Simulation summary

We ran RPBE//rev-vdW-DF2 on the reaction Ru(tmm)(CO)3* → Ru(CO)3* + tmm* on Ru(0001) precovered with 3.8 NH per nm² (1.59 nm² cell, tmm: trimethylenemethane) (remark: the barrier may be too high, as the path starts above the reactants' lowest state; DFT didn't follow the whole path; the clean surface's value is doubtful) and found that its energy of the transition state less that on the clean surface, both relative to the gas is 0.87 eV.
When the reaction B-O + HCl → B-Cl + H-O of one molecule with one B-O bond in borophosphosilicate glass with a 3:2:14 molar ratio of boron to phosphorus to silicon (model composition Si₂₈B₆P₄O₇₅) (at a representative 1.36 Å B–O bond, attacked B coordinated by 3 O, leaving O by 1 B and 1 Si, B–O–Si angle 137°) is calculated with PBE0-D3(BJ) on r2SCAN+rVV10 geometries (remark: not checked against measurements; the glass is a bond-switching model), the energy of the molecule beside the bond before it reacts (relative to the free gas and the empty glass) is -0.05 eV.
We ran LAK on r2SCAN geometries on an O atom (bonded to 4 Zn; 3.84 Å from the defect) at interstitial H (charge +1; as a hydroxyl; nearest metals Zn at 2.5 Å, Zn at 2.6 Å, Zn at 2.6 Å, Zn at 2.7 Å and Zn at 2.7 Å) in amorphous In-Zn oxide (In:Zn = 1:1) (remark: such values missed their lab check; a learned potential made the glass; the structure isn't a minimum in HSE06; includes a lasting rearrangement of the glass) and found that its quadrupole coupling C_Q of ¹⁷O is 0.85 MHz.
When the splitting of surface-bound CH₃Cl into surface-bound CH₃ and one chlorine adatom on the nickel/silicon-terminated (010) face of NiSi (b the shortest axis, c the longest) is calculated with harmonic transition-state theory on RPBE//rev-vdW-DF2, the log10 of the backward rate constant in s⁻¹ (300 °C, per site at unit coverages) is -7.6 and the log10 of the reaction probability per collision from the gas (300 °C) is -8.3.
We ran rev-vdW-DF2 on S occupying a single Si vacancy 0.6 Å below the δ-Ni₂Si(100) surface with Ni termination (lattice parameters b < a < c, S moves off the lattice site on relaxation) (remark: this method missed its lab check on pure metals; the clean slab may be magnetic) and found that its substitution energy (S taken from gaseous H2S minus H2, Si returned to solid Si) is -0.64 eV.
When PbLi₃ in Fm-3m, cubic (structure optimized with r2SCAN) is calculated with HSE06 + Boltzmann transport with a constant relaxation time (remark: the same calculation in r2SCAN missed its lab check on Hall coefficients for a constant mean free path), the ordinary weak-field Hall coefficient at 295 K (negative if electron-like) is 2.30 ×10⁻¹⁰ m³/C.
When MoOCl4 adsorbed on bare WC(0001), ending in W (0.88 nm² supercell, gas pressure 10 Pa) is calculated with transition-state theory on rev-vdW-DF2//r2SCAN+rVV10 (remark: not checked against measurements), the log10 of the equilibrium fractional coverage by the intact molecule, ignoring reactions (250 °C) is 0.0.
We ran ωB97X-D3(BJ) on gaseous SnH3Et⁺ (doublet, in loosely held pieces, cation of: ethyltrihydridotin) and found that its Hirshfeld charge on the Sn atom is 0.72 e and its Hirshfeld spin population on the Sn atom is 0.62.
We ran r2SCAN+rVV10 on the Mo(111)/Pca2_1-Hf₀.₅Zr₀.₅O₂(111)/Mo(111) junction in short circuit (sharp-interface monodomain model, 6 cation planes, ordered alloy supercell, Mo (bcc, Im-3m) strained to the film's in-plane cell, cubic fluorite reference for P) (remark: the same calculation in HSE06 missed its lab check; the electrode is strained by up to 7.2%) and found that its electron barrier (interface that the polarization points away from) is 0.89 eV, its electron barrier (interface that the polarization points toward) is 1.20 eV, its hole barrier (interface that the polarization points away from) is 3.72 eV and its hole barrier (interface that the polarization points toward) is 3.40 eV.
We ran transition-state theory on ωB97M-V//r2SCAN+rVV10 on the reaction C5H7O2* + H* → Hacac at a full inhibitor layer of acetylacetone (enol) (bound by Hacac + OH* → C5H7O2* + H2O; 2.0 per nm²) on amorphous TiO₂ surface with an OH density of 4.1 nm⁻² (surface cell area 1.46 nm²) (remark: r2SCAN+rVV10 missed its lab check on layers' densities and losses; one patch of a glass that a learned potential made) and found that its Arrhenius activation energy of desorption of the gaseous product (250 °C) is 1.60 eV and its log10 of the rate constant of desorption of the gaseous product in s⁻¹ (250 °C) is 2.7.
When an O atom (bonded to 2 In and 1 Ga; 3.33 Å from the defect) (the higher in coupling of 2 such) at an O vacancy holding two H (charge +2; as one H on metal and a hydroxyl; the missing O was bonded to 3 In and 1 Ga; nearest metals In at 2.1 Å, Ga at 2.1 Å, In at 2.4 Å, In at 2.6 Å and In at 3.3 Å) in amorphous ternary oxide containing indium and gallium in a mole ratio of 2 to 1 is calculated with HSE06 on r2SCAN geometries (remark: such values missed their lab check; a learned potential made the glass), the quadrupole coupling C_Q of ¹⁷O is 5.78 MHz.
We ran scalar-relativistic r2SCAN on a neutral Os atom interacting with a second neutral Os atom in vacuum (lowest unrestricted SCF solution located) and found that its net number of unpaired spins (0.45 Å apart) is 2, its net number of unpaired spins (0.5 Å apart) is 2, its net number of unpaired spins (0.6 Å apart) is 2, its net number of unpaired spins (0.7 Å apart) is 6, its net number of unpaired spins (0.8 Å apart) is 6 and its net number of unpaired spins (0.9 Å apart) is 6.